First-principles data

B₄Cr₃Mn₃ (Amm2); DFT (r2SCAN); elastic constant C11 432 GPa; elastic constant C12 142 GPa; elastic constant C13 130 GPa; elastic constant C22 470 GPa; elastic constant C23 84.2 GPa; elastic constant C33 463 GPa
LaTh5N6 (C2/m); DFT (r2SCAN); theoretical SOC-corrected band gap 0.00 eV
Ca₃P₄Pd₄ (Immm); DFT (r2SCAN); N(E_F) 0.46 per eV per atom
NiO₅PdSr₂ (Cmc2₁); r2SCAN+U; elastic constant C11 226 GPa; elastic constant C12 39.6 GPa; elastic constant C13 54.3 GPa; elastic constant C22 117 GPa; elastic constant C23 66.1 GPa; elastic constant C33 121 GPa